Q: What does PBE+D3(BJ) give for a 2D sheet of orthorhombic SnO (tin monoxide) (Pmn21) (2 layers)?
A: The conduction band minimum below the vacuum level is 3.12 eV.
Experiment gives SnO (P4/nmm) an electron affinity of 3.8 eV (printed film about 4 nm thick, UPS).

Task: estimate the GGA-PBE result for trigonal ZrNbCN (11-20) (P3m1) (6.2 Å film) (remark: doubtful: it includes the strain energy of another functional's geometry).
Answer: surface energy σ 3.02 J m⁻²

Task: estimate the SCAN result for antifluorite lithium telluride (111) (14.9 Å film).
Answer: conduction band minimum below the vacuum level 1.54 eV

Q: What does GGA-PBEsol give for trigonal GaAlNAs (11-20) (P3m1) (5.3 Å film)?
A: The VBM depth below vacuum is 5.11 eV.